Simulation summary

1. CsKSiH6 [F-43m]: GGA-PBEsol bulk modulus B0 19 GPa